We ran r²SCAN, for the best-conducting or the mean polarisation on the Y-Cd-In-Sn compound YCdInSn in Pmmm and found that its ħω_p of the lowest plasmon (most conductive polarisation or polarisation average) is 12.57 eV.